Calculated properties

| compound | space group | functional | result |
|---|---|---|---|
| RbCdScS3 | P2_1/m, #11 | r²SCAN+rVV10 shifted to the HSE06 gap | principal refractive index at 589 nm (30° from a) 2.23; n (E ∥ b, λ = 589 nm) 2.38; 589 nm refractive index for polarization 50° off the c-axis 2.44 |
| La2Rh5Ga2Sn | P4/mbm | r2SCAN meta-GGA | electron occupation of the 5p subshell per tin atom 2.7; EF-referenced center of mass of the occupied Sn 5p partial DOS -3.16 eV |